Computed values

| crystal | symmetry | case | functional | remark | γ_surf [J/m^2] |
|---|---|---|---|---|---|
| MoTa5 | C2/m | (100)-oriented surface, 14.7 Å thick film | HSE12 | doubtful: it includes the strain energy of another functional's geometry | 2.7 |
| PdSiTi | P-62m | (10-10)-oriented surface, 3.7 Å thick film | PET-MAD-S 1.6 (machine-learned potential) | - | 2.2 |
| MgBiO3 | R-3 | (11-20) surface, 11.1 Å film | HSE06 | - | 0.8 |
| AuBa2Cu | Fm-3m | (110)-oriented surface, 5.5 Å thick film | PBEsol | - | 0.4 |